First-principles data

When an In atom (bonded to 6 O at 2.12 to 2.37 Å) in In2O3 (amorphous) (undefected host, quenched structure no. 1) is calculated with r2SCAN with semicore states (remark: such values missed their lab check, which had only other elements; a learned potential made the glass), the quadrupole coupling constant C_Q of ¹¹⁵In is -175 MHz. We ran r2SCAN with semicore states on an In atom (bonded to 5 O at 2.06 to 2.21 Å) in amorphous In-Ga-Zn oxide (In:Ga:Zn = 4:2:3) (defect-free, quenched sample 5) (remark: such values missed their lab check, which had only other elements; a learned potential made the glass) and found that its quadrupole coupling constant C_Q of ¹¹⁵In is 137 MHz. We ran r2SCAN on an In atom (bonded to 6 O; 3.81 Å from the defect) at an O vacancy holding two H (charge +2; as one H on metal and a hydroxyl; the missing O was bonded to 2 Ga and 1 Zn; nearest metals Ga at 1.8 Å, Zn at 1.9 Å, Ga at 2.4 Å, In at 2.8 Å and Zn at 3.6 Å) in amorphous InGaZnO4 (cooled at 270 K/ps) (remark: such values missed their lab check, which had only other elements; a learned potential made the glass; includes a lasting rearrangement of the glass) and found that its quadrupole coupling constant C_Q of ¹¹⁵In is -131 MHz and its η (EFG) is 0.79. We ran r2SCAN on an In atom (bonded to 6 O; 3.82 Å from the defect) at interstitial H (charge -1; as H on metal; nearest metals In at 1.8 Å, In at 2.1 Å, Zn at 2.2 Å, Zn at 2.8 Å and Ga at 3.0 Å) in amorphous multicomponent oxide with In, Ga and Zn cations in a mole ratio of 4:1:1 (remark: such values missed their lab check, which had only other elements; a learned potential made the glass; the structure isn't a minimum in HSE06; usually not the lowest form at this charge) and found that its quadrupole coupling constant C_Q of ¹¹⁵In is -237 MHz and its η (EFG) is 0.88. We ran HSE06 on r2SCAN geometries on an In atom (bonded to 5 O; 3.53 Å from the defect) at an O vacancy holding two H (charge +2; as one H on metal and a hydroxyl; the missing O was bonded to 3 In; nearest metals In at 2.1 Å, In at 2.1 Å, In at 2.3 Å, In at 3.4 Å and In at 3.6 Å) in amorphous ternary oxide containing indium and zinc in a mole ratio of 5 to 1 (remark: such values missed their lab check, which had only other elements; a learned potential made the glass; includes a lasting rearrangement of the glass) and found that its quadrupole coupling constant C_Q of ¹¹⁵In is 91 MHz. When an In atom (with a share of the trapped electrons; neighbours O at 2.09, 2.20 and 2.33 Å; nearest metal In at 3.11 Å; 2.05 Å from the defect) at an O vacancy holding one H (charge -1; as H on metal; the missing O was bonded to 3 In; nearest metals In at 2.0 Å, In at 2.0 Å, In at 2.2 Å, In at 3.3 Å and In at 3.8 Å) in amorphous ternary oxide containing indium and zinc in a mole ratio of 2 to 1 is calculated with r2SCAN (remark: such values missed their lab check, which had only other elements; a learned potential made the glass; the structure isn't a minimum in HSE06; it may ionize in a larger cell; metals trap two of the electrons, and in HSE06 such forms are almost never as stable as charge +1; includes a lasting rearrangement of the glass), the quadrupole coupling constant C_Q of ¹¹⁵In is -353 MHz and the η (EFG) is 0.40. When an In atom (bonded to 6 O at 2.10 to 2.37 Å) in amorphous In-Ga oxide (In:Ga = 1:1) (defect-free, quenched sample 3) is calculated with HSE06 on r2SCAN geometries (remark: such values missed their lab check, which had only other elements; a learned potential made the glass), the quadrupole coupling constant C_Q of ¹¹⁵In is 199 MHz. We ran r2SCAN on an In atom (bonded to 5 O; 3.66 Å from the defect) at an O vacancy holding two H (charge 0; as two H on metals; the missing O was bonded to 1 In and 3 Zn; nearest metals Zn at 2.1 Å, Zn at 2.1 Å, Zn at 2.3 Å, In at 2.3 Å and Zn at 3.2 Å) in amorphous ternary oxide containing indium and zinc in a mole ratio of 1 to 3 (remark: such values missed their lab check, which had only other elements; a learned potential made the glass; the sign means little, as η is near 1) and found that its quadrupole coupling constant C_Q of ¹¹⁵In is 164 MHz and its η (EFG) is 1. When an In atom (bonded to 4 O at 2.04 to 2.12 Å) in amorphous In-Ga-Zn oxide (In:Ga:Zn = 5:1:6) (defect-free, quenched sample 4) is calculated with LAK on r2SCAN geometries (remark: such values missed their lab check, which had only other elements; a learned potential made the glass; the sign means little, as η is near 1), the quadrupole coupling constant C_Q of ¹¹⁵In is -229 MHz. When an In atom (bonded to 5 O; 3.91 Å from the defect) (the higher in coupling of 2 such) at an O vacancy (charge 0; the missing O was bonded to 2 In and 3 Zn; nearest metals Zn at 2.0 Å, In at 2.0 Å, Zn at 2.1 Å, In at 2.2 Å and Zn at 2.5 Å) in amorphous ternary oxide containing indium and zinc in a mole ratio of 1 to 2 is calculated with r2SCAN (remark: such values missed their lab check, which had only other elements; a learned potential made the glass; it may ionize in a larger cell), the quadrupole coupling constant C_Q of ¹¹⁵In is 174 MHz and the η (EFG) is 0.27. When an In atom (bonded to 5 O; 3.75 Å from the defect) at interstitial H (charge +1; as a hydroxyl; nearest metals Zn at 2.4 Å, Zn at 2.6 Å, In at 2.6 Å, In at 2.8 Å and In at 3.0 Å) in amorphous In-Zn oxide (In:Zn = 1:1) is calculated with LAK on r2SCAN geometries (remark: such values missed their lab check, which had only other elements; a learned potential made the glass), the quadrupole coupling constant C_Q of ¹¹⁵In is 272 MHz. We ran HSE06 on r2SCAN geometries on an In atom (bonded to 5 O; to 6 O without the defect; 2.76 Å from the defect) at an O vacancy (charge 0; the missing O was bonded to 3 In and 1 Ga; nearest metals In at 1.7 Å, Ga at 1.7 Å, In at 2.6 Å, In at 2.8 Å and In at 3.5 Å) in amorphous multicomponent oxide with In, Ga and Zn cations in a mole ratio of 3:1:1 (remark: such values missed their lab check, which had only other elements; a learned potential made the glass) and found that its quadrupole coupling constant C_Q of ¹¹⁵In is 319 MHz. We ran LAK on r2SCAN geometries on an In atom (bonded to 6 O; 3.58 Å from the defect) at an O vacancy holding one H (charge +1; as H on metal; the missing O was bonded to 3 In and 1 Zn; nearest metals Zn at 2.0 Å, In at 2.2 Å, In at 2.5 Å, In at 2.5 Å and In at 3.6 Å) in amorphous multicomponent oxide with In, Ga and Zn cations in a mole ratio of 3:1:2 (remark: such values missed their lab check, which had only other elements; a learned potential made the glass) and found that its quadrupole coupling constant C_Q of ¹¹⁵In is 183 MHz. When an In atom (bonded to 6 O; 3.84 Å from the defect) at interstitial H (charge +1; as a hydroxyl; nearest metals Ga at 2.3 Å, Ga at 2.4 Å, Ga at 2.6 Å, Zn at 2.7 Å and In at 2.7 Å) in amorphous multicomponent oxide with In, Ga and Zn cations in a mole ratio of 2:2:1 is calculated with HSE06 on r2SCAN geometries (remark: such values missed their lab check, which had only other elements; a learned potential made the glass), the quadrupole coupling constant C_Q of ¹¹⁵In is 136 MHz. We ran LAK on r2SCAN geometries on an In atom (bonded to 4 O; 3.33 Å from the defect) at an O vacancy (charge +2; the missing O was bonded to 3 In and 1 Zn; nearest metals In at 2.2 Å, In at 2.6 Å, Zn at 2.7 Å, In at 2.7 Å and In at 3.3 Å) in amorphous multicomponent oxide with In, Ga and Zn cations in a mole ratio of 2:1:1 (remark: such values missed their lab check, which had only other elements; a learned potential made the glass; includes a lasting rearrangement of the glass) and found that its quadrupole coupling constant C_Q of ¹¹⁵In is -242 MHz. We ran r2SCAN on an In atom (neighbours O at 2.06, 2.11, 2.27 and 2.46 Å; H at 1.70 Å; nearest metal Ga at 3.28 Å; 1.7 Å from the defect) at an O vacancy holding one H (charge -1; as H on metal; the missing O was bonded to 3 In and 1 Ga; nearest metals Ga at 1.6 Å, In at 2.2 Å, In at 2.4 Å, In at 2.5 Å and Ga at 3.4 Å) in amorphous multicomponent oxide with In, Ga and Zn cations in a mole ratio of 2:1:2 (remark: such values missed their lab check, which had only other elements; a learned potential made the glass; it may ionize in a larger cell; metals trap two of the electrons, and in HSE06 such forms are almost never as stable as charge +1; includes a lasting rearrangement of the glass) and found that its quadrupole coupling constant C_Q of ¹¹⁵In is -501 MHz and its η (EFG) is 0.51. When an In atom (bonded to 5 O; 3.40 Å from the defect) at an O vacancy holding two H (charge +2; as one H on metal and a hydroxyl; the missing O was bonded to 2 Ga and 1 Zn; nearest metals Ga at 1.8 Å, Zn at 1.9 Å, Ga at 2.0 Å, Ga at 3.2 Å and Ga at 3.4 Å) in amorphous multicomponent oxide with In, Ga and Zn cations in a mole ratio of 1:1:4 is calculated with HSE06 on r2SCAN geometries (remark: such values missed their lab check, which had only other elements; a learned potential made the glass; the sign means little, as η is near 1), the quadrupole coupling constant C_Q of ¹¹⁵In is 113 MHz. When an In atom (bonded to 5 O at 2.07 to 2.17 Å) (the higher in coupling of 2 such) in amorphous In-Ga-Zn oxide (In:Ga:Zn = 5:1:3) (defect-free, quenched sample 4) is calculated with r2SCAN (remark: such values missed their lab check, which had only other elements; a learned potential made the glass), the quadrupole coupling constant C_Q of ¹¹⁵In is 269 MHz and the η (EFG) is 0.65. When an In atom (bonded to 5 O; 2.81 Å from the defect) at an O vacancy holding one H (charge +1; as H on metal; the missing O was bonded to 2 In and 1 Ga; nearest metals In at 2.0 Å, In at 2.1 Å, Ga at 3.0 Å, In at 3.3 Å and Zn at 3.3 Å) in amorphous multicomponent oxide with In, Ga and Zn cations in a mole ratio of 1:2:1 is calculated with LAK on r2SCAN geometries (remark: such values missed their lab check, which had only other elements; a learned potential made the glass), the quadrupole coupling constant C_Q of ¹¹⁵In is 294 MHz.